LDA gives 2D TaOFCl (NbOI₂ prototype), F top / Cl bottom (PE phase, fully optimized cell) (remark: not checked against measurements; it has no polar well) an energy relative to the polar phase of 0.0 meV per 8-atom cell.